DFT results

When an isolated pair of neutral Mg and Cl atoms (lowest electronic state found, relative to the separate atoms) is calculated with scalar-relativistic MP2 (remark: not checked against measurements), the E$_{int}$ at R = 1.5 Å is 5.113 eV, the E$_{int}$ at R = 1.6 Å is 1.761 eV, the E$_{int}$ at R = 1.8 Å is -1.868 eV and the E$_{int}$ at R = 2 Å is -3.220 eV.
When NbPdSi in Pnma, orthorhombic (r2SCAN-optimized geometry with lattice parameters b < a < c) is calculated with HSE06 hybrid DFT, the ballistic conductance per unit area across the (001) plane is 0.404 ×10¹⁵ S/m², the ballistic conductance per unit area across the (100) plane is 0.412 ×10¹⁵ S/m², the ballistic conductance per unit area across the (010) plane is 0.374 ×10¹⁵ S/m², the ballistic conductance per unit area across the (110) plane is 0.372 ×10¹⁵ S/m², the ballistic conductance per unit area across the (101) plane is 0.412 ×10¹⁵ S/m² and the ballistic conductance per unit area across the (011) plane is 0.373 ×10¹⁵ S/m².